Na2Cd(SeO4)2·2H2O [P21/c] by r2SCAN meta-GGA → average vibrational frequency of the sodium atoms 150 cm⁻¹, average vibrational frequency of the cadmium atoms 119 cm⁻¹, average vibrational frequency of the hydrogen atoms 1684 cm⁻¹, average vibrational frequency of the selenium atoms 331 cm⁻¹, average vibrational frequency of the oxygen atoms 431 cm⁻¹
C7H5Br2O2Re [P21/m] by r2SCAN+rVV10 → average vibrational frequency of the rhenium atoms 168 cm⁻¹, average vibrational frequency of the hydrogen atoms 1657 cm⁻¹, average vibrational frequency of the carbon atoms 811 cm⁻¹, average vibrational frequency of the oxygen atoms 468 cm⁻¹, average vibrational frequency of the bromine atoms 106 cm⁻¹
C5H7CdCl2N3O3 [P-1, No. 2] by r2SCAN+rVV10 → average vibrational frequency of the cadmium atoms 108 cm⁻¹, average vibrational frequency of the carbon atoms 910 cm⁻¹, average vibrational frequency of the oxygen atoms 456 cm⁻¹, average vibrational frequency of the nitrogen atoms 736 cm⁻¹, average vibrational frequency of the hydrogen atoms 1663 cm⁻¹, average vibrational frequency of the chlorine atoms 151 cm⁻¹
CuCoP2O8 [P21/m, No. 11] by r2SCAN+U → average vibrational frequency of the copper atoms 267 cm⁻¹, average vibrational frequency of the cobalt atoms 236 cm⁻¹, average vibrational frequency of the phosphorus atoms 609 cm⁻¹, average vibrational frequency of the oxygen atoms 515 cm⁻¹
Ba2SrB6O12 [R-3c] by r2SCAN meta-GGA → average vibrational frequency of the barium atoms 96 cm⁻¹, average vibrational frequency of the strontium atoms 144 cm⁻¹, average vibrational frequency of the boron atoms 908 cm⁻¹, average vibrational frequency of the oxygen atoms 511 cm⁻¹
aluminium nitride [P42/mnm, No. 136] by r2SCAN meta-GGA → average vibrational frequency of the aluminum atoms 437 cm⁻¹, average vibrational frequency of the nitrogen atoms 623 cm⁻¹
InZr2C MAX phase by r2SCAN meta-GGA → average vibrational frequency of the zirconium atoms 196 cm⁻¹, average vibrational frequency of the indium atoms 100 cm⁻¹, average vibrational frequency of the carbon atoms 535 cm⁻¹
MgFeTi4O10 [Amm2] by r2SCAN+U → average vibrational frequency of the magnesium atoms 326 cm⁻¹, average vibrational frequency of the iron atoms 201 cm⁻¹, average vibrational frequency of the titanium atoms 317 cm⁻¹, average vibrational frequency of the oxygen atoms 439 cm⁻¹
potassium tetrahydridozincate [Pnma, No. 62] by r2SCAN meta-GGA → average vibrational frequency of the potassium atoms 106 cm⁻¹, average vibrational frequency of the zinc atoms 129 cm⁻¹, average vibrational frequency of the hydrogen atoms 883 cm⁻¹
Re2CoBa4O12 [R-3m, No. 166] by r2SCAN+U → average vibrational frequency of the barium atoms 104 cm⁻¹, average vibrational frequency of the cobalt atoms 188 cm⁻¹, average vibrational frequency of the rhenium atoms 201 cm⁻¹, average vibrational frequency of the oxygen atoms 416 cm⁻¹
Sr5Se4S [I4/mmm] by r2SCAN+rVV10 → average vibrational frequency of the strontium atoms 118 cm⁻¹, average vibrational frequency of the selenium atoms 126 cm⁻¹, average vibrational frequency of the sulfur atoms 184 cm⁻¹
Rb2MnU3O11 [R-3c] by r2SCAN+U → average vibrational frequency of the rubidium atoms 99 cm⁻¹, average vibrational frequency of the manganese atoms 166 cm⁻¹, average vibrational frequency of the uranium atoms 155 cm⁻¹, average vibrational frequency of the oxygen atoms 375 cm⁻¹